[HISS] ordered Na0.5Li0.5Cl in Amm2, #38 (remark: doubtful: the cell and its end members may not have kept one structure): enthalpy of mixing ΔH_mix from the P63/mmc end members LiCl and NaCl = 46.55 meV per atom